Calculated properties

MS2 predicts that ordered Zr0.5Ti0.5N (C2/m, No. 12) has an electronic density of states near the Fermi level (within about 0.4 eV) of 0.381 states/eV per atom. GGA-PBEsol gives MoFe2 (P63/mmc, No. 194) (+3% isotropic strain within the (10-10) plane) (remark: doubtful) a volume per atom of 12.2 A^3/atom. GGA-PBEsol gives a 2D sheet of GeBi2STe3 (remark: doubtful) a VBM depth below vacuum of 4.52 eV. GGA-PBEsol predicts that InCd (Pmmn, No. 59) ((001) biaxial strain, ε∥ = -4.5%, ε⊥ = 0) has an electronic density of states near the Fermi level (within about 0.2 eV) of 0.379 states/eV per atom and a mean in-plane stress σ∥ (positive = tensile) of -6.752 GPa. GGA-PBEsol predicts that Ta2SrBaO6 (Amm2, No. 38) (uniaxial [100] strain of +0.8%) has a total energy per atom referenced to zero strain of 0.603 meV per atom and a σ_uniaxial (tensile > 0) of 1.950 GPa. r²SCAN predicts that CoMgO2 (Cm, No. 8) has a magnetization M of 0.00 μB per atom. r²SCAN predicts that Sc3Y2N5 (C2/m, No. 12) has a shortest N–X distance (X in the first shell) of 2.201 Å and a longest N bond length in the first coordination shell of 2.446 Å. EAM (force field) gives AgZr (R-3m, No. 166) a Debye characteristic temperature from elastic data of 228.3 K. PBE+D3(BJ) predicts that WSSe (P-3m1) (+2% biaxial strain in the (0001) plane) has a length of lattice vector a of 3.278 Å, a c-axis lattice parameter of 24.74 Å, a density of 8.508 g/cm³, a mean nearest-neighbour (NN) spacing of 2.465 Å, a shortest Se–X distance (X in the first shell) of 2.540 Å and a longest Se bond length in the first coordination shell of 2.541 Å. GGA-PBE gives AlNiCo (I4mm, No. 107) (uniaxial [110] strain of +3%) a magnetization M of 0.40 μB per atom. GGA-PBEsol gives hexagonal InN a min. optical phonon freq. at Γ (imag. as negative) of 83.80 cm⁻¹. GGA-PBEsol predicts that Pd3Au (Pm-3m) (on the lattice of Cu3Au) has a mean carrier speed at the Fermi energy of 3.480 10⁵ m/s.